Computed values

crystal  space group  system  expt.  method  result
Al2CN  P-3m1  -  -  r²SCAN  ρ_calc 3.13 g cm⁻³; cohesive energy (E_coh) 5.31 eV atom⁻¹; N(E_F) 0.13 per eV per atom
(0001)-oriented MgLi4Te3 surface  R-3m  -  -  r²SCAN+rVV10  surface formation energy 0.4 J/m²
Bi5Pd3Te  I4mm  -  -  GGA-PBEsol  ρ_calc 11.52 g cm⁻³; formation energy ΔE_cp relative to the most competing phases 105 meV/atom; N(E_F) 0.45 per eV per atom
WTa4Sb3As  Cm  -  -  r²SCAN, intrinsic part, bands filled at 300 K  r2SCAN spin Hall conductivity with spin polarization parallel to the spin current 364 ħ/e S/cm; spin Hall conductivity (r2SCAN) -647 ħ/e S/cm
Se5S  P2/c  temperature: 600, bands: hse06, carriers: holes, doping: 19  -  r²SCAN's bands fitted to HSE06's (with spin-orbit coupling)  HSE06+SOC band gap of the bands used 1.82 eV
Ba2HfTaO6  Fm-3m  -  -  r²SCAN  majority-minus-minority spin polarisation of the current 0.00 %; minimum plasma energy ħω_p over all directions 3.59 eV; largest plasma energy ħω_p along any direction 3.59 eV; ρ_0λ 21.7 10⁻¹⁶ Ω m²; ρλ figure of merit along the optimum axis 21.7 10⁻¹⁶ Ω m²; resistivity–mean free path product along the least favorable axis 21.7 10⁻¹⁶ Ω m²
MoTeCl2O2F4  Cm  -  -  r²SCAN+rVV10  net magnetization 0.0 μB per atom
zinc-blende InP  F-43m  (100) surface  InP (F-43m): surface energy = 0.86 J/m² (single crystal, (110) face, indentation bend fracture)  r²SCAN+rVV10  surface formation energy 1.1 J/m²
LaSeS  P4bm  -  -  G0W0 from r²SCAN (with r²SCAN's spin-orbit coupling added)  computed direct QP gap (G₀W₀+SOC) 1.44 eV; computed G₀W₀+SOC gap difference E_g(direct) − E_g(fundamental) 0.98 eV
C2O2F6  C2  -  -  BSE on r²SCAN  O K-edge linear dichroism 18.07 Mb; BSE depth of the lowest-energy O K-edge XAS peak below the CBM 8.1 eV
(0001)-oriented PtNiCo surface  P3112  -  -  r²SCAN  WF 5.1 eV
BeGeP2  I-42d  -  -  HSE06 with spin-orbit coupling where it matters, over all directions  effective mass of electrons 0.43 m0